Relaxed structures from a DFT study of an NbOI2-type monolayer of NbOClBr (Cl above, Br below)

They can include metastable forms, forms that only their symmetry keeps from distorting, and reference structures, such as a clean host or a free molecule. Many lattices were held, and may come from another functional.

A free-standing sheet (2 Br, 2 Cl, 2 Nb and 2 O atoms), relaxed in r2SCAN+rVV10 with the lattice free:
8
Lattice="3.8671 0 0 0 6.8471 0 0 0 19" pbc="T T F"
Br 0.024 0 7.473
Br 3.857 3.424 7.76
Nb 0.15 1.483 9.577
O 1.969 1.534 9.581
O 1.969 5.313 9.581
Nb 0.15 5.364 9.577
Cl 3.863 3.424 11.217
Cl 0.014 0 11.527

A free-standing sheet (2 Br, 2 Cl, 2 Nb and 2 O atoms), relaxed in r2SCAN+rVV10:
8
Lattice="3.8671 0 0 0 6.8471 0 0 0 19" pbc="T T F"
Br 0.049 0 7.472
Br 0.049 3.424 7.756
Nb 0.049 1.483 9.578
O 1.983 1.531 9.579
O 1.983 5.316 9.579
Nb 0.049 5.364 9.578
Cl 0.049 3.424 11.222
Cl 0.049 0 11.53

A free-standing sheet (2 Br, 2 Cl, 2 Nb and 2 O atoms), relaxed in r2SCAN+rVV10:
8
Lattice="3.8671 0 0 0 6.8471 0 0 0 19" pbc="T T F"
Br 0.024 0 7.506
Br 3.858 3.423 7.793
Nb 0.149 1.483 9.61
O 1.969 1.534 9.614
O 1.969 5.313 9.613
Nb 0.15 5.364 9.61
Cl 3.863 3.424 11.25
Cl 0.014 0 11.559

A free-standing sheet (2 Br, 2 Cl, 2 Nb and 2 O atoms), relaxed in r2SCAN+rVV10:
8
Lattice="3.8671 0 0 0 6.8471 0 0 0 19" pbc="T T F"
Br 0.049 0 7.47
Br 0.049 3.424 7.763
O 1.975 1.516 9.581
Nb 3.802 1.48 9.577
O 1.99 5.331 9.581
Nb 0.164 5.367 9.577
Cl 0.049 3.424 11.213
Cl 0.049 0 11.531

A free-standing sheet (2 Br, 2 Cl, 2 Nb and 2 O atoms), relaxed in r2SCAN+rVV10 with the lattice free:
8
Lattice="3.8326 0 0 0 6.8539 0 0 0 19" pbc="T T F"
Br 0.049 0 7.472
Br 0.049 3.427 7.754
Nb 0.049 1.483 9.578
O 1.965 1.544 9.58
O 1.965 5.31 9.58
Nb 0.049 5.371 9.578
Cl 0.049 3.427 11.223
Cl 0.049 0 11.53

A free-standing sheet (2 Br, 2 Cl, 2 Nb and 2 O atoms), relaxed in r2SCAN+rVV10 with the lattice free:
8
Lattice="3.8634 0.0318 0 0.0559 6.85 0 0 0 19" pbc="T T F"
Br 0.049 0 7.47
Br 0.077 3.425 7.763
O 1.983 1.535 9.581
Nb 3.808 1.512 9.577
O 2.035 5.347 9.581
Nb 0.21 5.37 9.577
Cl 0.077 3.425 11.213
Cl 0.049 0 11.531

A free-standing sheet (2 Br, 2 Cl, 2 Nb and 2 O atoms), relaxed in r2SCAN+rVV10 while held at one point of the path of reversal:
8
Lattice="3.8671 0 0 0 6.8471 0 0 0 19" pbc="T T F"
Br 0.049 0 7.503
Br 0.049 3.423 7.795
O 1.975 1.516 9.613
Nb 3.802 1.48 9.61
O 1.99 5.331 9.613
Nb 0.164 5.367 9.61
Cl 0.049 3.424 11.246
Cl 0.049 0 11.563

A free-standing sheet (4 Br, 4 Cl, 4 Nb and 4 O atoms), relaxed in r2SCAN+rVV10:
16
Lattice="3.8671 0 0 0 13.6942 0 0 0 19" pbc="T T F"
Br 0.018 0 7.474
Br 0.081 6.847 7.474
Br 0.049 3.424 7.759
Br 0.049 10.271 7.759
O 1.942 1.534 9.581
Nb 3.763 1.483 9.577
O 2.023 5.313 9.581
Nb 0.202 5.364 9.577
Nb 0.202 8.33 9.577
O 2.023 8.381 9.581
O 1.942 12.16 9.581
Nb 3.763 12.211 9.577
Cl 0.049 3.424 11.217
Cl 0.049 10.271 11.217
Cl 0.028 0 11.526
Cl 0.07 6.847 11.526

A free-standing sheet (4 Br, 4 Cl, 4 Nb and 4 O atoms), relaxed in r2SCAN+rVV10:
16
Lattice="3.8671 0 0 0 13.6942 0 0 0 19" pbc="T T F"
Br 0.023 0 7.474
Br 0.023 6.847 7.474
Br 3.859 3.424 7.76
Br 3.859 10.271 7.76
Nb 0.149 1.483 9.577
O 1.969 1.534 9.581
O 1.969 5.313 9.581
Nb 0.149 5.364 9.577
Nb 0.149 8.33 9.577
O 1.969 8.381 9.581
Nb 0.149 12.211 9.577
O 1.969 12.16 9.581
Cl 3.863 3.424 11.217
Cl 3.863 10.271 11.217
Cl 0.014 0 11.526
Cl 0.014 6.847 11.526

A free-standing sheet (2 Br, 2 Cl, 2 Nb and 2 O atoms), relaxed in r2SCAN with the lattice free:
8
Lattice="3.8826 0 0 0 6.8797 0 0 0 19" pbc="T T F"
Br 0.022 0 7.458
Br 3.869 3.44 7.748
Nb 0.161 1.488 9.559
O 1.972 1.536 9.563
O 1.972 5.344 9.563
Nb 0.161 5.392 9.559
Cl 3.874 3.44 11.193
Cl 0.012 0 11.506

A free-standing sheet (2 Br, 2 Cl, 2 Nb and 2 O atoms), relaxed in r2SCAN:
8
Lattice="3.8826 0 0 0 6.8797 0 0 0 19" pbc="T T F"
Br 0.049 0 7.474
Br 0.049 3.44 7.761
Nb 0.049 1.488 9.578
O 1.991 1.531 9.58
O 1.991 5.348 9.58
Nb 0.049 5.392 9.578
Cl 0.049 3.44 11.216
Cl 0.049 0 11.528

A free-standing sheet (2 Br, 2 Cl, 2 Nb and 2 O atoms), relaxed in r2SCAN:
8
Lattice="3.8826 0 0 0 6.8797 0 0 0 19" pbc="T T F"
Br 0.022 0 7.508
Br 3.869 3.44 7.799
Nb 0.161 1.488 9.61
O 1.972 1.535 9.615
O 1.972 5.345 9.614
Nb 0.161 5.392 9.611
Cl 3.874 3.44 11.243
Cl 0.012 0 11.557

A free-standing sheet (2 Br, 2 Cl, 2 Nb and 2 O atoms), relaxed in r2SCAN:
8
Lattice="3.8826 0 0 0 6.8797 0 0 0 19" pbc="T T F"
Br 0.049 0 7.472
Br 0.049 3.44 7.769
O 1.986 1.515 9.581
Nb 3.804 1.484 9.578
Nb 0.178 5.395 9.578
O 1.995 5.365 9.581
Cl 0.049 3.44 11.206
Cl 0.049 0 11.529

A free-standing sheet (2 Br, 2 Cl, 2 Nb and 2 O atoms), relaxed in r2SCAN with the lattice free:
8
Lattice="3.8386 0 0 0 6.8891 0 0 0 19" pbc="T T F"
Br 0.049 0 7.473
Br 0.049 3.445 7.759
Nb 0.049 1.488 9.578
O 1.968 1.545 9.58
O 1.968 5.344 9.58
Nb 0.049 5.401 9.578
Cl 0.049 3.445 11.217
Cl 0.049 0 11.529

A free-standing sheet (2 Br, 2 Cl, 2 Nb and 2 O atoms), relaxed in r2SCAN with the lattice free:
8
Lattice="3.879 0.0347 0 0.0612 6.8826 0 0 0 19" pbc="T T F"
Br 0.049 0 7.472
Br 0.08 3.442 7.77
O 1.995 1.537 9.581
Nb 3.811 1.52 9.578
Nb 0.228 5.398 9.578
O 2.044 5.381 9.581
Cl 0.08 3.442 11.205
Cl 0.049 0 11.53

A free-standing sheet (2 Br, 2 Cl, 2 Nb and 2 O atoms), relaxed in r2SCAN while held at one point of the path of reversal:
8
Lattice="3.8826 0 0 0 6.8797 0 0 0 19" pbc="T T F"
Br 0.049 0 7.504
Br 0.049 3.44 7.802
O 1.987 1.515 9.614
Nb 3.804 1.484 9.61
Nb 0.178 5.395 9.61
O 1.995 5.365 9.614
Cl 0.049 3.44 11.238
Cl 0.049 0 11.562

A free-standing sheet (4 Br, 4 Cl, 4 Nb and 4 O atoms), relaxed in r2SCAN:
16
Lattice="3.8826 0 0 0 13.7594 0 0 0 19" pbc="T T F"
Br 0.016 0 7.476
Br 0.083 6.88 7.476
Br 0.049 3.44 7.766
Br 0.049 10.32 7.766
O 1.951 1.535 9.582
Nb 3.763 1.488 9.578
O 2.031 5.345 9.582
Nb 0.218 5.392 9.578
Nb 0.218 8.368 9.578
O 2.031 8.415 9.582
O 1.951 12.224 9.582
Nb 3.763 12.271 9.578
Cl 0.049 3.44 11.21
Cl 0.049 10.32 11.21
Cl 0.027 0 11.524
Cl 0.072 6.88 11.524

A free-standing sheet (4 Br, 4 Cl, 4 Nb and 4 O atoms), relaxed in r2SCAN:
16
Lattice="3.8826 0 0 0 13.7594 0 0 0 19" pbc="T T F"
Br 0.021 0 7.476
Br 0.021 6.88 7.476
Br 3.87 3.44 7.766
Br 3.87 10.32 7.766
Nb 0.161 1.488 9.578
O 1.972 1.535 9.582
O 1.972 5.344 9.582
Nb 0.161 5.392 9.578
Nb 0.161 8.368 9.578
O 1.972 8.415 9.582
O 1.972 12.224 9.582
Nb 0.161 12.271 9.578
Cl 3.874 3.44 11.21
Cl 3.874 10.32 11.21
Cl 0.012 0 11.524
Cl 0.012 6.88 11.524

A free-standing sheet (2 Br, 2 Cl, 2 Nb and 2 O atoms), relaxed in PBEsol with the lattice free:
8
Lattice="3.8656 0 0 0 6.815 0 0 0 19" pbc="T T F"
Br 0.024 0 7.477
Br 3.854 3.408 7.755
Nb 0.147 1.482 9.56
O 1.972 1.534 9.56
Nb 0.147 5.333 9.56
O 1.972 5.281 9.56
Cl 3.861 3.408 11.187
Cl 0.015 0 11.49

A free-standing sheet (2 Br, 2 Cl, 2 Nb and 2 O atoms), relaxed in PBEsol:
8
Lattice="3.8656 0 0 0 6.815 0 0 0 19" pbc="T T F"
Br 0.049 0 7.491
Br 0.049 3.408 7.768
Nb 0.049 1.482 9.577
O 1.982 1.53 9.576
Nb 0.049 5.333 9.577
O 1.982 5.285 9.576
Cl 0.049 3.408 11.208
Cl 0.049 0 11.51

A free-standing sheet (2 Br, 2 Cl, 2 Nb and 2 O atoms), relaxed in PBEsol:
8
Lattice="3.8656 0 0 0 6.815 0 0 0 19" pbc="T T F"
Br 0.024 0 7.526
Br 3.854 3.407 7.805
Nb 0.147 1.482 9.61
O 1.972 1.533 9.611
Nb 0.147 5.333 9.61
O 1.972 5.283 9.609
Cl 3.861 3.408 11.236
Cl 0.015 0 11.539

A free-standing sheet (2 Br, 2 Cl, 2 Nb and 2 O atoms), relaxed in PBEsol:
8
Lattice="3.8656 0 0 0 6.815 0 0 0 19" pbc="T T F"
Br 0.049 0 7.49
Br 0.049 3.408 7.775
O 1.97 1.514 9.577
Nb 3.803 1.479 9.577
Nb 0.161 5.336 9.577
O 1.994 5.301 9.577
Cl 0.049 3.408 11.199
Cl 0.049 0 11.511

A free-standing sheet (2 Br, 2 Cl, 2 Nb and 2 O atoms), relaxed in PBEsol with the lattice free:
8
Lattice="3.8336 0 0 0 6.8222 0 0 0 19" pbc="T T F"
Br 0.049 0 7.491
Br 0.049 3.411 7.766
Nb 0.049 1.482 9.577
O 1.966 1.544 9.576
Nb 0.049 5.34 9.577
O 1.966 5.278 9.576
Cl 0.049 3.411 11.209
Cl 0.049 0 11.511

A free-standing sheet (2 Br, 2 Cl, 2 Nb and 2 O atoms), relaxed in PBEsol with the lattice free:
8
Lattice="3.8615 0.0282 0 0.0493 6.8191 0 0 0 19" pbc="T T F"
Br 0.049 0 7.49
Br 0.074 3.41 7.776
O 1.977 1.533 9.577
Nb 3.809 1.508 9.577
Nb 0.2 5.34 9.577
O 2.032 5.315 9.577
Cl 0.074 3.41 11.198
Cl 0.049 0 11.511

A free-standing sheet (2 Br, 2 Cl, 2 Nb and 2 O atoms), relaxed in PBEsol while held at one point of the path of reversal:
8
Lattice="3.8656 0 0 0 6.815 0 0 0 19" pbc="T T F"
Br 0.049 0 7.522
Br 0.049 3.408 7.807
O 1.97 1.515 9.609
Nb 3.803 1.479 9.61
Nb 0.161 5.336 9.609
O 1.994 5.301 9.611
Cl 0.049 3.407 11.232
Cl 0.049 0 11.543

A free-standing sheet (4 Br, 4 Cl, 4 Nb and 4 O atoms), relaxed in PBEsol:
16
Lattice="3.8656 0 0 0 13.63 0 0 0 19" pbc="T T F"
Br 0.02 0 7.493
Br 0.078 6.815 7.493
Br 0.049 3.408 7.772
Br 0.049 10.223 7.772
O 1.94 1.533 9.577
Nb 3.767 1.482 9.577
Nb 0.197 5.333 9.577
O 2.024 5.283 9.577
Nb 0.197 8.297 9.577
O 2.024 8.348 9.577
O 1.94 12.098 9.577
Nb 3.767 12.148 9.577
Cl 0.049 3.408 11.203
Cl 0.049 10.223 11.203
Cl 0.029 0 11.507
Cl 0.069 6.815 11.507

A free-standing sheet (4 Br, 4 Cl, 4 Nb and 4 O atoms), relaxed in PBEsol:
16
Lattice="3.8656 0 0 0 13.63 0 0 0 19" pbc="T T F"
Br 0.024 0 7.493
Br 0.024 6.815 7.493
Br 3.855 3.408 7.772
Br 3.855 10.223 7.772
Nb 0.146 1.482 9.577
O 1.972 1.534 9.577
Nb 0.146 5.333 9.577
O 1.972 5.281 9.577
Nb 0.146 8.297 9.577
O 1.972 8.349 9.577
Nb 0.146 12.148 9.577
O 1.972 12.096 9.577
Cl 3.861 3.408 11.203
Cl 3.861 10.223 11.203
Cl 0.015 0 11.506
Cl 0.015 6.815 11.506

A free-standing sheet (2 Br, 2 Cl, 2 Nb and 2 O atoms), relaxed in LDA:
8
Lattice="3.8169 0 0 0 6.7545 0 0 0 19" pbc="T T F"
Br 0.049 0 7.501
Br 0.049 3.377 7.771
Nb 0.046 1.472 9.577
O 1.957 1.536 9.574
O 1.957 5.219 9.574
Nb 0.051 5.283 9.577
Cl 0.049 3.377 11.203
Cl 0.049 0 11.499

A free-standing sheet (2 Br, 2 Cl, 2 Nb and 2 O atoms), relaxed in LDA with the lattice free:
8
Lattice="3.8119 0.0003 0 -0.0002 6.7557 0 0 0 19" pbc="T T F"
Br 0.048 0 7.501
Br 0.048 3.378 7.77
Nb 0.048 1.472 9.577
O 1.954 1.539 9.574
O 1.954 5.217 9.574
Nb 0.049 5.284 9.577
Cl 0.048 3.378 11.203
Cl 0.048 0 11.499

A free-standing sheet (2 Br, 2 Cl, 2 Nb and 2 O atoms), relaxed in LDA while held at one point of the path of reversal:
8
Lattice="3.8169 0 0 0 6.7545 0 0 0 19" pbc="T T F"
Br 0.048 6.753 7.534
Br 0.049 3.379 7.803
Nb 0.069 1.471 9.61
O 1.961 1.538 9.599
O 1.953 5.218 9.615
Nb 0.028 5.282 9.609
Cl 0.048 3.375 11.236
Cl 0.049 0.001 11.532

A free-standing sheet (4 Br, 4 Cl, 4 Nb and 4 O atoms), relaxed in LDA:
16
Lattice="3.8169 0 0 0 13.5089 0 0 0 19" pbc="T T F"
Br 0.038 0 7.502
Br 0.059 6.754 7.502
Br 0.049 3.377 7.771
Br 0.049 10.132 7.771
O 1.937 1.536 9.575
Nb 3.808 1.472 9.577
O 1.977 5.218 9.575
Nb 0.106 5.283 9.577
Nb 0.106 8.226 9.577
O 1.977 8.291 9.575
O 1.937 11.972 9.575
Nb 3.808 12.037 9.577
Cl 0.049 3.377 11.202
Cl 0.049 10.132 11.202
Cl 0.042 0 11.499
Cl 0.056 6.754 11.499

A free-standing sheet (4 Br, 4 Cl, 4 Nb and 4 O atoms), relaxed in LDA:
16
Lattice="3.8169 0 0 0 13.5089 0 0 0 19" pbc="T T F"
Br 0.037 0 7.502
Br 0.037 6.754 7.502
Br 0.022 3.377 7.772
Br 0.022 10.132 7.772
Nb 0.088 1.472 9.577
O 1.956 1.536 9.575
O 1.956 5.218 9.575
Nb 0.088 5.283 9.577
Nb 0.088 8.226 9.577
O 1.956 8.291 9.575
Nb 0.088 12.037 9.577
O 1.956 11.973 9.575
Cl 0.025 3.377 11.202
Cl 0.025 10.132 11.202
Cl 0.033 0 11.498
Cl 0.033 6.754 11.498

A free-standing sheet (4 Br, 4 Cl, 4 Nb and 4 O atoms), loosely relaxed in r2SCAN+rVV10:
16
Lattice="3.8671 0 0 0 13.6942 0 0 0 19" pbc="T T F"
Br 0.067 6.753 7.477
Br 0.039 13.6 7.478
Br 0.101 3.33 7.768
Br 0.036 10.176 7.769
O 1.972 1.445 9.584
Nb 3.79 1.389 9.582
O 2.005 5.236 9.585
Nb 3.829 5.271 9.583
Nb 0.169 8.233 9.584
O 1.994 8.271 9.586
O 1.948 12.074 9.585
Nb 3.77 12.118 9.582
Cl 0.096 3.329 11.22
Cl 0.036 10.176 11.22
Cl 0.067 6.752 11.537
Cl 0.047 13.6 11.532

A free-standing sheet (2 Br, 2 Cl, 2 Nb and 2 O atoms), loosely relaxed in r2SCAN+rVV10:
8
Lattice="3.8671 0 0 0 6.8471 0 0 0 19" pbc="T T F"
Br 0.038 6.838 7.476
Br 0.037 3.414 7.77
Nb 0.151 1.471 9.583
O 1.978 1.506 9.584
O 1.963 5.324 9.584
Nb 3.789 5.357 9.582
Cl 0.037 3.414 11.218
Cl 0.037 6.837 11.536
